First-principles data

## amorphous indium gallium zinc oxide with an atomic ratio of In:Ga:Zn = 3:1:1, O atom (neighbours Ga at 1.80 Å (which has 4 O), In at 2.06 Å (4 O), Zn at 2.06 Å (5 O); 3.22 Å from the defect) at an O vacancy (charge 0; the missing O was bonded to 3 In and 1 Ga; nearest metals Ga at 1.6 Å, In at 1.8 Å, In at 2.4 Å, In at 2.7 Å and In at 3.4 Å)
HSE06 on r2SCAN geometries results
remark: such values missed their lab check; a learned potential made the glass
oxygen-17 quadrupolar coupling C_Q: 5.19 MHz
electric field gradient asymmetry parameter: 0.66

## In migration along the Σ5 (210)[001] symmetric tilt grain boundary in fcc Cu
RPBE results
remark: the same calculation in r2SCAN missed its lab check; may depend on the cell's width
activation energy Q for diffusion parallel to [001], incl. any defect formation: 1.18 eV
activation energy Q for diffusion parallel to [1-20], incl. any defect formation: 1.18 eV
activation energy in the easiest direction minus the bulk value: -0.29 eV
activation energy in the easiest direction minus the bulk value, plus the segregation energy: -1.09 eV

## SiC (silicon carbide) [#186], 4H, equibiaxial tensile strain in the (10-10) plane, out-of-plane stress relaxed
r2SCAN results
relative volume change at 0.8% biaxial strain: 1.4 %
relative volume change at 2% biaxial strain: 3.5 %
relative volume change at 4% biaxial strain: 7.0 %
relative volume change at 6% biaxial strain: 10.7 %
relative volume change at 8% biaxial strain: 14.5 %
relative volume change at 10% biaxial strain: 18.3 %

## a (110) superlattice of rutile TiO2 and HfO2, 1 and 3 cation planes in turn, stress-free, space group Pm, the ideal rutile cell's axes a ≤ b
PBEsol results
remark: not checked against measurements; the cell is polar, so this may be a frozen ferroelectric's response; undoped rutile TiO2 comes out much too soft
ionic contribution to the polarization based on formal charges: 8.9 μC/cm²

## isolated system of one neutral helium atom and one neutral manganese atom, lowest state found, referenced to the free atoms
scalar-relativistic LDA results
remark: not checked against measurements
V(r = 1.2 Å): 4.525 eV
V(r = 1.3 Å): 3.221 eV
V(r = 1.4 Å): 2.170 eV
V(r = 1.5 Å): 1.523 eV
V(r = 1.6 Å): 1.117 eV
V(r = 1.8 Å): 0.672 eV

## amorphous silicon nitride with 20 at.% incorporated H (SiN:H, simulated as Si<sub>44</sub>N<sub>62</sub>H<sub>26</sub>), reaction Si-N + H2 → Si-H + H-N of one molecule with one Si-N bond, for one 1.75 Å Si–N bond chosen for its low-energy transition state, attacked Si coordinated by 4 N, leaving N by 3 Si, Si–N–Si angles 116° and 133° to that bond
r2SCAN on r2SCAN+rVV10 geometries results
remark: barely checked against measurements; the glass is a bond-switching model; other bonds change too; probably about 0.2 eV too low, to judge by coupled cluster on molecules; the attacked bond doesn't fully break
energy of the activated complex relative to the free gas and the bare glass: 1.33 eV
reaction barrier measured from the molecule's most stable state beside the bond: 1.16 eV

## isolated system of one neutral xenon atom and one neutral barium atom, lowest electronic state found, unrestricted calculation
scalar-relativistic PBE0 results
remark: unlike r2SCAN's
twice the total spin projection (2S_z) at 0.35 Å: 0.00

## quartz-type germanium dioxide, point defect Zn<sub>Ge</sub>
DD-RSH-CAM results
remark: this charge state isn't settled
nearest-neighbor Zn-O distance (charge state +4): 1.97 angstrom
Δr(Zn) from the lattice site, q = +4: 2.49 angstrom
nearest-neighbor Zn-O distance (charge state +3): 1.82 angstrom
Δr(Zn) from the lattice site, q = +3: 2.28 angstrom
nearest-neighbor Zn-O distance (charge state +2): 1.82 angstrom
Δr(Zn) from the lattice site, q = +2: 1.96 angstrom

## Si dangling bond (backed by three O) near the interface of nitrided SiO2 on Si0.75Ge0.25(110) strained to Si, 6.1 Å into the amorphous SiO2 from interface 1, total charge 0, reaction: Si• + H2 → Si-H + H
HSE06 results
remark: one path at one site in one model; this method missed its lab check
E<sub>IS</sub> relative to neutral DB + H<sub>2</sub>(g): 0.03 eV
apparent activation energy relative to the separated neutral dangling bond and gas-phase H<sub>2</sub>: 0.49 eV
formation energy of the final state from the neutral dangling bond and gas-phase H<sub>2</sub>: 0.36 eV
reaction energy ΔE<sub>r</sub> with non-interacting reactants and non-interacting products: 0.32 eV

## TiO<sub>2</sub>:Ga (rutile, 2 Ga_Ti + 1 V_O in 8 f.u.), film orientation: (101), in-plane lattice: clamped to IrO<sub>2</sub>, space group: P1, configuration: lowest in energy found
r2SCAN+rVV10 results
remark: not checked against measurements; for one orientation of the dopants
mean Ga–X distance (X = bonded atom): 1.917 angstrom
shortest nearest-neighbour bond length at Ga sites: 1.870 angstrom
Ga effective coordination number: 5
maximum gallium offset with respect to its site in the ideal structure: 0.36 angstrom
mean Ti–X distance (X = bonded atom): 1.936 angstrom
shortest nearest-neighbour bond length at Ti sites: 1.747 angstrom

## gaseous RuH(OSi(OH)(OSiH3)2)(C2H5)Cp(CO)
ωB97X-D3(BJ) results
remark: a species has a lower, rearranged form
dipole moment μ: 5.40 D

## monoclinic ZrO2 [P21/c], interstitial N, charge -1, on the O site with 3 Zr at 2.05 to 2.16 Å, atom: N with 1 O at 1.49 Å and 3 Zr at 2.11 to 2.17 Å, part of the defect
HSE06 ΔSCF on r2SCAN geometries results
remark: such values missed their lab check
N 1s core-level binding energy shift relative to substitutional N on the O site in charge state -1: 2.07 eV

## gas-phase reaction SiMe4 + H2S → SiMe3(SH) + CH4
ωB97M(2)//PBE0-D3(BJ) results
remark: not checked against measurements
molar enthalpy of reaction, Δ_rH_m, at 298 K: -66.0 kJ/mol

## I-covered Ir(111) at a coverage of 5.2 I atoms/nm², starting from the clean surface, reaction I(g) → I(surface), simulation cell with a 0.76 nm² cross-section parallel to the surface
r2SCAN+rVV10 results
remark: this method missed its lab check
ΔE<sub>r</sub> averaged over coverage from 0 to this value: -3.18 eV

## reaction Ta(CH3O)* → Ta* + CH3O* on N-terminated ε-TaN(10-11)
r2SCAN+rVV10//rev-vdW-DF2 results
remark: the same calculation in rev-vdW-DF2 missed its lab check
E<sub>TS</sub> − E<sub>IS</sub>, with the adsorbed reactant as initial state: 1.31 eV

## OH-terminated α-cristobalite SiO<sub>2</sub>(101) with 4.9 single Si-OH groups per nm², band of the bend of CH bonded to two C and Hf (mixed with the C-C stretch of CH bonded to two C and Hf; the highest in wavenumber of 5 such; 2 modes per cell) at the reacting site before the step O-Hf(C5H5)(NMe2)2* → O-HfH(C5H5)(NMe2)* + MeN=CH2 (earlier: HfCp(NMe2)3 binds at O-H and loses NMe2 as HNMe2), cell covering 1.6 square nanometres
PBEsol results
remark: not checked against measurements
surface-normal component of the infrared intensity per cell: 2.4 km/mol

## H_i near the a-Al<sub>2</sub>O<sub>3</sub>/a-InGaZn<sub>4</sub>O<sub>7</sub> interface, 2.1 Å deep in the amorphous InGaZn<sub>4</sub>O<sub>7</sub> measured from interface #2, number of O bonds 1 for charge +1 e and 1 for charge -1 e
HISS results
remark: one site in one model; one charge is only metastable; the glass itself may hold the carrier; includes a wider rearrangement of the stack; the H stays a proton, with its electrons on the stack's own atoms; not converged with the cell's size; its depth differs with its charge; the same calculation in HSE06 missed its lab check
+1/-1 CTL referenced to the VBM of amorphous InGaZn<sub>4</sub>O<sub>7</sub>: 3.65 eV

## the reaction Ru(EtCp)2* + O* → Ru(EtCp)* + cyclo[C(CH2CH3)(O)CHCHCHCH]* on Ru(0001)
harmonic transition-state theory on optB88-vdW//rev-vdW-DF2 results
remark: the same calculation in rev-vdW-DF2 missed its lab check on barriers; the path may rise further; only an estimate, as no saddle converged
log10(k<sub>f</sub>/s⁻¹) at 200 °C, per site at unit coverages: 1.0
log10(k<sub>f</sub>/s⁻¹) at 300 °C, per site at unit coverages: 3.0
log10(k<sub>f</sub>/s⁻¹) at 400 °C, per site at unit coverages: 4.4
log10 of the reverse rate constant in s⁻¹ at 300 °C, per site at unit coverages: -3.9

## amorphous TiO<sub>2</sub> with 4.1 OH per 100 Å² of surface, reaction O-H* + Ru(tmm)(CO)3 → O-Ru(CO)3(tmm·H)* (Ru(tmm)(CO)3 = tricarbonyl(trimethylenemethane)ruthenium) at a full inhibitor layer of bis(dimethylamino)dimethylsilane (bound by SiMe2(NMe2)2 + H* → SiC4H12N* + C2H7N; 2.0 per nm²), 1.46 nm² surface unit cell, gas-phase pressure of 10 Pa
transition-state theory on optB88-vdW//r2SCAN+rVV10 results
remark: not checked against measurements; an unconfirmed saddle; one patch of a glass that a learned potential made; the product can fall back, so it assumes a further step that takes 1 s; with estimated vibrations
log10 of the site-normalized net reaction rate in s⁻¹ at 150 °C, with competing channels neglected: -9.5
log10 of the site-normalized net reaction rate in s⁻¹ at 250 °C, with competing channels neglected: -10.2
log10 of the site-normalized net reaction rate in s⁻¹ at 350 °C, with competing channels neglected: -10.8

## gas-phase dissociative electron attachment e⁻ + HfCl4(NCMe) → HfCl3(NCMe) + Cl⁻, NCMe: acetonitrile
r2SCAN-D4//ωB97X-D3(BJ) results
remark: not checked against measurements
thermochemical threshold at 0 K: 0.91 eV

## gas-phase reaction ZrF4(NH2Me) → ZrF4 + MeNH2
a collision-limit estimate on ωB97M(2)//PBE0-D3(BJ) results
remark: not checked against measurements
maximum possible log10 k∞ at 200 °C, k∞ in s⁻¹: 5.8
maximum possible log10 k∞ at 300 °C, k∞ in s⁻¹: 7.9
maximum possible log10 k∞ at 400 °C, k∞ in s⁻¹: 9.3

## N on O's site in amorphous InGaZnO4 of low density (5.24 g/cm³), at an O site originally bonded to Ga at 1.82 Å, Ga at 1.89 Å, Zn at 2.03 Å
HSE06 results
remark: a learned potential made the glass; not checked against measurements, and a related check on crystals missed; a single hole may be bound too weakly; one site in one model
(0/+1) level's depth below the conduction band minimum: 1.49 eV
(-1/0) level's depth below the conduction band minimum: 0.83 eV
(0/+1) level relative to the valence band maximum: 0.87 eV
(-1/0) level relative to the valence band maximum: 1.53 eV

## clean CuO(111), top Cu atom (originally bonded to 3 O) carrying 2 hfac (the surface has 2 H on its O atoms), simulation cell with a 1.39 nm² cross-section parallel to the surface
r2SCAN+rVV10 results
remark: a state may be metastable; crowded by its periodic images; r2SCAN+rVV10 distorts this crystal's cell
atomic charge of Cu from Bader analysis: 1.06 e
combined Bader charge of the ligands: -1.61 e
outward shift of the Cu atom: 0.32 angstrom
minimum bond length of the Cu atom to the surface: 1.93 angstrom
N<sub>b</sub>(Cu–surface), remaining: 2

## gas-phase ion-pair formation e⁻ + ReO3(OMe) → ReO2(OMe)⁺ + O⁻ + e⁻
PBE0-D3(BJ)//ωB97X-D3(BJ) results
remark: not checked against measurements
thermochemical threshold at 0 K: 13.45 eV

## step Si(NH<sub>2</sub>)<sub>3</sub>(N(SiH<sub>3</sub>)<sub>2</sub>) + H<sub>2</sub>O → Si(OH)(NH<sub>2</sub>)<sub>3</sub> + SiH<sub>3</sub>(NHSiH<sub>3</sub>) in aqueous medium, purely implicit solvation in pure water, undissociated molecules at 1 M
LC-ωPBE-D3(BJ)/SMD//B3LYP-D4 results
remark: checked against only a few measurements
reaction Gibbs energy Δ<sub>r</sub>G at 25 °C: -33.3 kJ/mol

## amorphous Si<sub>3</sub>N<sub>4</sub> with 4.3 NH<sub>2</sub> and 4.3 NH per 100 Å² of surface, reaction RuO4 → RuO4* (in which the surface's Si-N bond parts) at a full inhibitor layer of benzenethiol (bound by PhSH + NH2* → C6H5S* + NH3; 3.4 per nm²), less one molecule per cell,, 1.16 nm² surface unit cell, gas-phase pressure of 10 Pa
transition-state theory on HSE06-D3(BJ)//r2SCAN+rVV10 results
remark: not checked against measurements; a higher saddle may lie on the way; from a constrained structure, not a true saddle; its edge-sharing tetrahedra may be unusually reactive; one patch of a glass that a learned potential made; the slab has a lower form; with estimated vibrations
log10[k(250 °C)/s⁻¹] for the adsorbed precursor state reacting: -8.0

## gaseous InBr3(C2H4), name: tribromo(ethylene)indium
ωB97M-V without VV10//ωB97X-D3(BJ) results
μ: 3.78 D

## amorphous oxide of Ga and Zn in the atomic ratio 1:1, Zn atom (with a share of the trapped electrons; neighbours O at 1.87, 1.91 and 2.28 Å; nearest metal Ga at 2.51 Å; 1.9 Å from the defect) at an O vacancy holding one H (charge -1; as H on metal; the missing O was bonded to 2 Ga and 2 Zn; nearest metals Ga at 1.5 Å, Ga at 1.6 Å, Zn at 1.9 Å, Zn at 2.4 Å and Zn at 2.9 Å)
r2SCAN results
remark: a learned potential made the glass; metals trap two of the electrons, and in HSE06 such forms are almost never as stable as charge +1
additional s electron count in the atom's sphere compared with its defect-free value: 0.05

## bare Si(100), with buckled dimers (p(2×2)), In atom (in CH3In; bonded to C, and to 2 Si of the surface) of reacted InMe3 (split into CH3In (on Si) and 2 × CH3 (on Si)), coverage 0.85 per nm²
HSE06 ΔSCF on r2SCAN+rVV10 geometries results
remark: its lab check passed, but had no case like this; its calibration, in a metal, may not carry over; other products may be lower
In 3d5/2 XPS peak position on a binding-energy scale zeroed at the adsorbate-free surface's vacuum level and calibrated with one measured line: 449.48 eV

## gas-phase ion-pair formation e⁻ + Hf(MeCp)(NMe2)2 → Hf(MeCp)(NMe2)⁺ (rearranged) + NMe2⁻ + e⁻
B2GP-PLYP-D3(BJ)//ωB97X-D3(BJ) results
remark: not checked against measurements
thermochemical threshold at 0 K: 8.90 eV

## WSi2 [I4/mmm], interstitial W
PBEsol + dilute-defect thermodynamics results
remark: not checked against measurements; a host atom left its site as it relaxed; may not be converged with the cell's size
effective energy of formation of the defect at low temperature, stoichiometric crystal: 9.58 eV

## dissociative electron attachment to gas-phase ZrCl<sub>2</sub>(OH)<sub>2</sub> producing ZrCl<sub>2</sub>(OH)⁻ and OH
r2SCAN-D4//ωB97X-D3(BJ) results
remark: not checked against measurements
thermochemical threshold at 0 K: 4.47 eV